| formula | space group | system | functional | remark | result |
|---|---|---|---|---|---|
| intermetallic Sc₂ZrAl₅ (1 0 0) | I4/mmm | 6.1 Å thin film | SevenNet-0 (machine-learned potential) | - | surface energy per unit area 1.3 J m⁻² |
| intermetallic LaRhGa₃ (1 0 0) | I4mm | 8.6 Å thin film | r2SCAN+SOC | doubtful: it includes the strain energy of another functional's geometry | surface energy per unit area 1.2 J m⁻² |
| niobium tungsten molybdenum selenide Nb₂WMoSe₈ | P3m1 | Bi atom occupying a Nb lattice site (BiNb) (site 1 of 2), 1 of 8 replaced | rVV10 | - | density of electronic states g(E) within roughly 0.4 eV on either side of the Fermi level 0.368 states/eV per atom |
| intermetallic RhPt₄ | I4/m | - | r²SCAN | - | average volume per atom 15 A^3/atom |
| RhAg3Zn4 | P4/mmm | - | DFT-LDA | - | density of electronic states g(E) within roughly 0.2 eV on either side of the Fermi level 0.256 states/eV per atom |
| tantalum niobium nitride TaNbN₂ | P6̄2m | (101̄0)-oriented surface, 5.9 Å thin film | r²SCAN | doubtful | density of electronic states g(E) within roughly 0.2 eV on either side of the Fermi level 0.589 states/eV per atom |
| MgAl₂O₄ spinel | - | Ti atom occupying an Al lattice site (TiAl), 1 of 16 replaced | LC-ωPBE | - | computed electronic gap between occupied and empty levels 9.052 eV; cell spin magnetic moment 1 Bohr magnetons; highest spin magnetic moment among all atomic sites 0.772 Bohr magnetons |
| Pb₄CdSe₂Te₃ | Cm | neutral antisite Cd on the Pb sublattice (CdPb) (site 4 of 4), 30 atoms per supercell, pure elements as reference | HSE | - | formation energy 0.2 eV |
| lithium osmium fluoride LiOsF₆ | R3̄ | (101̄0)-oriented surface, 4.6 Å thin film | HSE | - | computed bandgap 3.0 eV |
| lithium neptunium oxide Li₃NpO₄ | Fmmm | - | GGA-PBEsol | - | a-axis lattice constant 6.277 Å; b-axis length 8.236 Å; cell length c 12.76 Å |
| intermetallic HfTiNbSn (1 1 0) | P4mm | 9.9 Å thin film | HSE | doubtful: it includes the strain energy of another functional's geometry | surface energy per unit area 1.7 J m⁻² |
| Sr3PtGa3Ge2 | P-62m | - | GGA-PBEsol | - | ΔHf -0.6 eV/atom |